First-principles data

CdSc2O4 [P-42m] by MS2 -> harmonic mean of the directional hole effective masses 1.894 mₑ
beta-cristobalite SiO2 [I-42d], +4.5% shear strain between [110] and [001] by HSE06 -> softest optical mode frequency at q = 0 (negative if unstable) 99.37 cm-1
AlGaScN3 [Imm2], at p = 2.5 GPa by PBEsol -> calculated energy band gap 1.60 eV
MoCrCa2O8 [I-4m2] by rMS-RPBEl -> mean atomic volume 15.3 Å³ per atom
Au4Ta [C2/m] by BEEF-vdW -> calculated energy band gap 0.00 eV
V3Ta2C2N3 [P3m1] by HSE06 -> DOS within ~0.2 eV of E_F 0.388 states/eV per atom
TiWC [Cm] by HSE06 -> calculated energy band gap 0.00 eV
CuSc3O6 [P-1] by r²SCAN+D3(BJ)-ATM (remark: doubtful) -> mean electronic dielectric constant ε_∞ 6.072, mean long-wavelength refractive index 2.464
HfMgF6 [Fm-3m] by LDA -> calculated direct gap E_g,dir 7.300 eV
OsMn2Si [F-43m] by PBEsol (remark: not the ground state) -> c12 205.9 GPa, c44 166.3 GPa, largest atomic spin magnetic moment 2.402 μB, Poisson's ratio (Voigt–Reuss–Hill average) 0.286, longitudinal sound velocity v_l (polycrystalline) 6.292 km/s, polycrystalline transverse sound velocity 3.445 km/s
Ta2AsP3 [P1] by LDA -> energy of mixing ΔE_mix (reference states: TaAs2 and TaP2, both in space group C2/m) 10.16 meV per atom
Ga2AlInAs3Sb [Cm], -1% biaxial strain in the (100) plane by GW (G0W0 from HSE06) -> calculated energy band gap 1.28 eV
IrLaSb [I4_1md] by PBEsol -> ΔH_f -0.80 eV atom⁻¹
Ga4ScZr2HfSb4 [Imm2] by rSCAN (remark: doubtful: it includes the strain energy of another functional's geometry) -> ΔH_f -0.48 eV atom⁻¹
PtSnHf2Se8 [P2/m], uniaxial strain ε = -2.4% along [100] by rVV10 -> DOS within ~0.4 eV of E_F 0.281 states/eV per atom, strain-induced change in total energy 3.131 meV per atom, axial stress under uniaxial loading (tensile positive) -1.603 GPa
TlLaNa2I6 [R3] by r2SCAN -> lattice constant a 8.180 Å, unit-cell edge length c 22.48 Å, mass per unit volume 4.400 g/cm3, mean nearest-neighbor separation 3.215 Å, minimum distance from Na to its nearest neighbors 3.187 Å, d_max from Na to its first coordination shell 3.305 Å